Simulation summary

V3C2 (010) surface (Cmcm), thickness t = 4.6 Å by DFT (PBEsol) => theoretical band-gap energy 0.00 eV
Zr2InN (Cmcm) by DFT (PBEsol) => elastic-constant Debye temperature TD 391.1 K
Nb4Sr5O15 (P-3m1) by PET-OMAD-S (machine-learned potential) => modulus of rigidity (Hill average) 51.66 GPa, E_VRH 136.1 GPa, C11 233.6 GPa, C12 84.37 GPa, C13 76.43 GPa, C33 185.2 GPa
W2NCl8 (P-1) by DFT (r2SCAN) => electronic density of states near the Fermi level (within about 0.4 eV) 0.498 states/eV per atom
InPdPtSc (110) surface (F-43m), thickness t = 4.6 Å by BLYP => theoretical band-gap energy 0.00 eV
Zn2HgCd3Te6 (P3m1), neutral Hg on the Te site (site 4 of 6), 36-site supercell, all Δμ = 0 relative to the elemental phases by DFT (LDA) (remark: doubtful: it includes the strain energy of another functional's geometry) => defect formation energy 2.57 eV
ZnIn5Ga4 (C2/m), (100) surface, 8.4 Å film by DFT (PBEsol) (remark: doubtful) => surface formation energy 0.50 J m⁻²
Al4Sc3YO12 (Pm) by DFT (LDA) (remark: doubtful: it includes the strain energy of another functional's geometry) => mixing enthalpy with respect to Pnma ScAlO3 and Pnma YAlO3 12.54 meV per atom
Re2SSe2Te (P-1), sheet, 1 monolayer by vdW-DF3-opt2 => ionization potential (IP) 5.30 eV
Co3ZrSi2 (P6/mmm), Si-site Ge, substituted fraction x = 1/12 by vdW-DF2 (remark: doubtful: it includes the strain energy of another functional's geometry) => substitution energy E_sub 0.94 eV
Bi2UO6 (11-20) surface (P-3m1), thickness t = 7.8 Å by DFT (PBEsol) => surface formation energy 0.57 J m⁻²
Po6Bi2As4Se3 (C2/m) by r2SCAN+D3(BJ) (remark: doubtful: the gap is so narrow that the bands may be inverted) => electron band mass 0.05 mₑ